Relaxed structures from a DFT study of a free-standing (211) film of 5 cation layers cut from antipolar orthorhombic (Pbca) Hf0.5Zr0.5O2; indexed on a 10.0 × 5.2 × 5.1 Å cell, Hf and Zr in alternate planes, with 4 × (O replaced by NH) on each face per 90 Å² cell

They can include metastable forms, forms that only their symmetry keeps from distorting, and reference structures, such as a clean host or a free molecule. Many lattices were held, and may come from another functional. Learned potentials proposed many of the starting structures, and made any amorphous part.

A film (8 H, 20 Hf, 8 N, 72 O and 20 Zr atoms), relaxed in r2SCAN+rVV10:
128
Lattice="7.2856 0 0 0.2476 12.3884 0 0 0 30.2" pbc="T T F"
H 5.018 7.568 7.007
H 3.228 6.162 7.129
H 5.276 9.155 7.147
H 3.695 12.239 7.317
N 5.176 8.302 7.691
N 3.276 6.136 8.149
O 4.321 3.322 8.218
O 2.365 9.593 8.199
N 3.567 12.349 8.329
O 7.02 0.163 8.446
O 6.934 5.849 8.466
O 1.384 3.169 8.924
O 6.941 10.069 8.888
Zr 1.61 11.231 9.012
Zr 4.98 5.046 9.086
Zr 3.269 1.973 9.201
Hf 1.541 5.347 9.229
Zr 6.882 7.996 9.207
Hf 3.404 8.203 9.203
Hf 5.511 11.499 9.317
Hf 7.154 1.901 9.552
N 1.538 7.389 9.776
O 5.138 1.167 9.864
O 1.54 0.837 10.144
O 5.222 7.036 10.072
O 4.303 10.027 10.075
O 6.162 3.703 10.197
O 3.303 4.833 10.42
O 1.611 10.541 10.908
O 0.712 5.407 11.192
O 6.225 11.65 11.213
O 3.404 2.283 11.331
O 6.984 8.442 11.271
O 3.42 8.073 11.465
O 7.063 1.861 11.635
Zr 1.487 7.264 11.92
O 3.576 12.213 11.934
Zr 5.034 1.051 12.046
Zr 3.398 10.171 12.055
Hf 1.703 1.163 12.247
Zr 6.905 4.006 12.153
Hf 5.346 7.413 12.183
Hf 3.5 4.164 12.345
O 5.216 5.371 12.336
Hf 7.304 10.318 12.333
O 1.557 3.26 12.745
O 5.364 9.549 12.788
O 5.168 2.931 13.036
O 1.731 9.176 13.028
O 2.549 5.903 13.109
O 0.853 12.079 13.135
O 7.068 7.058 13.372
O 5.195 0.206 13.897
O 4.383 7.641 14.098
O 2.528 1.399 14.151
O 3.515 10.573 14.199
O 7.144 4.396 14.296
O 7.188 10.166 14.466
O 3.5 4.045 14.557
O 7.072 1.954 14.872
Zr 5.236 9.405 14.937
Zr 1.532 3.168 14.987
Zr 3.36 6.152 15.052
Hf 1.872 9.549 15.132
Zr 7.175 12.319 15.084
Hf 5.431 3.331 15.164
Hf 7.259 6.3 15.248
Hf 3.565 0.06 15.285
O 1.675 7.528 15.323
O 5.304 5.424 15.665
O 1.873 11.681 15.749
O 1.634 5.082 15.951
O 5.523 11.297 16.04
O 4.383 1.829 16.076
O 6.239 8.025 16.06
O 3.561 9.223 16.33
O 1.675 2.379 16.854
O 0.885 9.78 17.041
O 6.212 3.519 17.107
O 7.061 0.31 17.204
O 3.609 6.547 17.216
O 3.695 12.301 17.43
O 7.25 6.211 17.475
O 3.526 4.112 17.857
Zr 5.292 5.302 17.887
Zr 1.748 11.543 17.887
Zr 3.459 2.07 18.033
Zr 7.096 8.323 17.965
Hf 1.885 5.478 18.071
Hf 3.756 8.418 18.192
Hf 5.647 11.697 18.159
Hf 7.309 2.207 18.301
O 5.429 9.654 18.265
O 1.748 7.602 18.598
O 5.398 1.387 18.75
O 5.381 7.19 18.919
O 1.802 1.046 18.958
O 0.764 4.054 18.991
O 2.784 10.165 19.002
O 7.384 11.287 19.304
O 5.44 4.594 19.803
O 2.586 5.717 20.032
O 7.248 8.645 20.085
O 4.703 11.832 20.095
O 3.567 2.45 20.152
O 3.672 8.309 20.364
N 7.267 2.075 20.465
Zr 1.638 7.556 20.703
Zr 3.533 10.378 20.905
Zr 5.408 1.244 21.039
Hf 1.934 1.491 21.002
Zr 7.271 4.102 21.014
Hf 5.529 7.514 21.015
Hf 3.831 4.425 21.128
Hf 7.442 10.598 21.188
O 7.35 6.332 21.313
O 2.043 11.801 21.286
O 1.886 3.587 21.766
O 1.749 9.319 21.794
N 5.532 9.497 21.889
O 4.447 6.158 21.967
O 6.631 12.214 22.026
N 5.483 3.341 22.096
N 3.534 1.146 22.537
H 5.388 9.659 22.889
H 3.426 0.312 23.107
H 5.571 3.315 23.113
H 3.71 1.901 23.193
